When thallium nickel gallium fluoride (TlNiGaF6) [P-31c] is calculated with PBE+U, the largest spin moment on one atom is 1.860 μB.

When niobium titanium oxide (NbTi3O8) [C2/m] (+1.5% biaxial strain in the (001) plane, other dimensions held) is calculated with PBE, the largest spin moment on one atom is 0.201 μB, the energy relative to the unstrained cell is 6.757 meV/atom and the mean in-plane stress, positive in tension is 6.875 GPa.

We ran HSE06 on manganese vanadium oxide (MnV2O6) [C2/m] (at 16 GPa) and found that its largest spin moment on one atom is 4.328 μB.

We ran r2SCAN on AuVO4 [C2/c] and found that its largest spin moment on one atom is 0.000 μB.